{"compound": "CdPd2Li", "space_group": "Fm-3m", "method": "DFT (PBEsol)", "density of states within about 0.2 eV of the Fermi energy [states/eV per atom]": 0.187, "⟨vF⟩ [10⁵ m/s]": 10.12}
{"compound": "Sn2CdHgBa4", "space_group": "R-3m", "method": "DFT (LDA)", "mean atomic volume [Å^3/atom]": 34.1}
{"compound": "Hf2Ti2VN5", "space_group": "I4/mmm", "system": "+1% biaxial strain in the (001) plane", "method": "DFT (PBE)", "density of states within about 0.2 eV of the Fermi energy [states/eV per atom]": 0.497}
{"compound": "rutile WO2", "space_group": "P4_2/mnm", "method": "DFT (PBE)", "density of states within about 0.2 eV of the Fermi energy [states/eV per atom]": 0.309, "Hill shear modulus [GPa]": 152.5, "polycrystalline Young's modulus (Hill) [GPa]": 389.0, "elastic stiffness constant C11 [GPa]": 429.8, "elastic stiffness constant C12 [GPa]": 313.9, "elastic stiffness constant C13 [GPa]": 155.0}